DFT results

Task: estimate the PBEsol result for a 5-atom Al cluster on bare TiN(111), ending in Ti (lowest form found, unreacted with the surface) (remark: the same calculation in r2SCAN+rVV10 missed its lab check; includes a change of the slab's own moment; a larger cell may hold a lower, longer shape; the slab's magnetism may be an artefact).
Answer: energy gain per atom on clustering of isolated adatoms (positive if clustering is favorable) 0.57 eV, E_f/atom, referenced to the bulk metal -0.62 eV, Eb = (E_slab + n E_atom − E_cluster/slab)/n 4.43 eV and dissociation energy into adsorbed 3-atom and 2-atom clusters 1.13 eV

Task: estimate the harmonic transition-state theory on r2SCAN+rVV10//rev-vdW-DF2 result for the reaction Rh(C2H4)2(Cp)* + H* → Rh(C2H4)2* + CpH* on Rh(211) (remark: the same calculation in rev-vdW-DF2 missed its lab check on barriers; a pose with a barely broken bond is lower; only an estimate, as no saddle converged; the slab's lower magnetic state isn't used).
Answer: 300 °C reverse rate constant per site at unit coverages, log10(k/s⁻¹) -5.3

Task: estimate the LDA result for tin-alloyed rutile TiO2 containing 6 Sn in place of Ti per 8 formula units (single quasi-random configuration, unstressed, Imm2 (No. 44), undistorted rutile cell axes, a ≤ b) (remark: not checked against measurements; functionals disagree on whether it's polar; undoped rutile TiO2 comes out much too soft; includes local shifts around the defects).
Answer: mean polar off-centring of titanium along the a axis 0.000 angstrom, mean Ti polar displacement along the b axis 0.000 angstrom, average polar shift of Ti in the c direction 0.014 angstrom and ionic contribution to the polarization based on formal charges 0.7 μC/cm²

Task: estimate the PBEsol ΔSCF on r2SCAN+rVV10 geometries result for a C atom (bonded to 2 H and 2 C; one of 2 alike) of intact adsorbed BuSH on bare CoSi2(111), ending in a Si-Co-Si trilayer (coverage 0.91 per nm²) (remark: its lab check passed, but had no case like this; the hole is probably overscreened in this small cell).
Answer: EB(C 1s) (EF = 0, calibrated to one experimental line) 284.81 eV

Task: estimate the PBE0-D3(BJ)//ωB97X-D3(BJ) result for the gas-phase protolysis MoO2Br2 + (CH3)3CNH2 → MoO2((CH3)3CNH)Br + HBr (remark: the same calculation in ωB97M-V missed its lab check on transition metals' reaction enthalpies).
Answer: enthalpy of reaction at 298 K 19.5 kJ mol⁻¹

Q: What does r2SCAN-D4/SMD//B3LYP-D4 with 12 explicit outer waters give for the solution-phase equilibrium [Ba(H2O)9]²⁺ ⇌ [Ba(OH)(H2O)7]⁺ + H⁺ + H2O (solvent: water) (remark: the same calculation in ωB97M-V/SMD missed its lab check; the method's mean absolute error on like measurements is 2.6 log units)?
A: The pKa (25 °C) is 11.6.

Task: estimate the transition-state theory on PBE0-D3(BJ) result for the gas-phase reaction SiH(NMe2)3 + NH3 → SiH(NH2)(NMe2)2 + HNMe2 (remark: not checked against measurements; the barrier from the reactants' complex may be much higher).
Answer: decadic logarithm of the rate per molecule (s⁻¹) at T = 200 °C with 100 Pa of the co-reactant -9.4, decadic logarithm of the rate per molecule (s⁻¹) at T = 300 °C with 100 Pa of the co-reactant -7.5 and decadic logarithm of the rate per molecule (s⁻¹) at T = 400 °C with 100 Pa of the co-reactant -6.2

Task: estimate the r2SCAN+rVV10 result for the reaction B(C2H5)3(g) → B(C2H5)2* + C2H5* (dissociative adsorption; B(C2H5)2 goes to the N atom and C2H5 to the In atom) at two bonded surface atoms (bare In and bare N) on clean InN(10-10) (1.61 nm² cell).
Answer: qB(reacting In, TS) 1.57 e, qB(reacting N, TS) -1.72 e, qB(reacting B, TS) 1.98 e and qB(reacting C, TS) -0.51 e

Q: What does rev-vdW-DF2 give for the band of the Si-O stretch of OH bonded to Si (mixed with the motion of the slab's own bonds; one mode per cell) at the reacting site before the step O-H* + HfCl4 → O-HfCl3* + HCl on amorphous SiO2 after drying (1.4 free OH/nm², with strained, exposed Si) (cell covering 1.5 square nanometres) (remark: one small patch, and a learned potential made the glass)?
A: The average length of the stretching bonds is 1.635 angstrom.

Task: estimate the r2SCAN on HSE06 geometries result for the F_O–H_i center in m-zirconia (charge +1, spin 1/2, on the O site with 3 Zr at a mean 2.09 Å, about C1 symmetry, nucleus: Zr with 7 O at 2.05 to 2.25 Å, 3.34 Å from the atom with the most spin) (remark: hardly checked against measurements for such a metal; this charge is never the stable one; the orbital term is left out, and may be large; the isotropic part lacks core polarization; in a test radical the isotropic part was over 25% off the all-electron value).
Answer: ⁹¹Zr dipolar hyperfine term T (A∥ = a_iso + 2T) 1.09 MHz

Q: What does HISS give for O-vacancy defect near the interface of an amorphous HfO2 film on amorphous InGaZnO4 (0.5 Å into the amorphous InGaZnO4 from interface 2, total charge +1, reaction: H in the O vacancy → the vacancy + H on a nearby anion) (remark: one path at one site in one model; not checked against measurements)?
A: The forward activation energy is 1.68 eV.

Task: estimate the HISS + one-dimensional multiphonon theory with HSE06 coupling result for the Zn_Ga–H_i center in IGZO [P2/m, #10] (cation-ordered cell, M = 1 μB at charge +1, M = 0 μB at charge 0) (remark: from an extrapolated curve; near or past the s-wave limit, so it only shows fast capture; such values missed their lab check badly, and real capture can be far faster).
Answer: σp (direct multiphonon, 300 K, q = 0) 1.1e-14 cm²